## pristine W(110), reaction Hf(NMe2)4 → C8H23HfN4* + H* (by C-H scission; Hf(NMe2)4 = tetrakis(dimethylamido)hafnium) at a full inhibitor layer of benzenethiol (bound by PhSH → C6H5S* + ½ H2; 2.0 per nm²), less one molecule per cell,, simulation cell cross-section 1.48 nm²
r2SCAN+rVV10 results
q_Bader of the reacting W atom at the transition state: 0.29 e
q_Bader of the reacting C atom at the transition state: 0.12 e
q_Bader of the reacting H atom at the transition state: -0.18 e